compound & space group & system & method & remark & ionization energy [eV] \\
\hline
LaYO$_{3}$ (11$\bar{2}$0) & #164 & 5.6 Å film & HSE06 & doubtful: the cell's symmetry or starting geometry may have kept it from a lower structure & 4.6 \\
ordered Ga$_{0.75}$Al$_{0.25}$As (010) & #8 & 8.2 Å film & HSE06@PBE & - & 5.4 \\
MoS$_{2}$ & - & neutral $\mathrm{V_{Mo}}$ defect in a sheet, under +1.5% of biaxial strain in its plane, 36-atom cell & LDA & - & 5.9 \\
YSc$_{2}$N$_{3}$ (110) & #139 & 6.9 Å film & r2SCAN & - & 3.3 \\
K$_{4}$OI$_{2}$ (100) & #139 & 10.7 Å film & PBE & - & 3.1 \\
Zn2AsBr & R3m & (11-20) surface, 8.1 Å film & LDA & - & 5.5 \\
tetragonal BiOI & P4/nmm & sheet, 2 layers & r2SCAN+D3(BJ) & - & 6.6 \\
InTe & #187 & 2D sheet, 2 layers & LDA & doubtful & 5.1 \\